DFT results

monoclinic InAl₅ [C2/m], [001] axis strained uniaxially by +3% / DFT (PBE) / largest Al–ligand distance in the first coordination shell 3.112 Å / ⟨ε⊥⟩ -1.489 %